Simulation summary

At the r²SCAN+rVV10 with HSE06 band edges level, Pt<sub>3</sub>Sn(111) on a C(111) (diamond structure) substrate shows a φ<sub>Bn</sub> of 3.75 eV.
According to r²SCAN with HSE06 band edges, the interface between WGe<sub>2</sub> and 6H-SiC(000-1) (remark: this method failed its lab check) has a φ<sub>Bn</sub> of 1.41 eV and a φ<sub>Bp</sub> of 1.50 eV.
At the r²SCAN+rVV10 with HSE06 band edges level, Pm-3m ScAl3(100) on Cmcm InBr(010) (remark: this method failed a lab check: a barrier's change between two metals on one substrate) shows a φ<sub>Bn</sub> of 0.17 eV and a φ<sub>Bp</sub> of 1.14 eV.
According to r²SCAN with HSE06 band edges, the interface between Zr<sub>2</sub>Si and InAlAs<sub>2</sub>(001) (remark: this method failed its lab check) has a φ<sub>Bn</sub> of 0.40 eV and a φ<sub>Bp</sub> of 0.96 eV.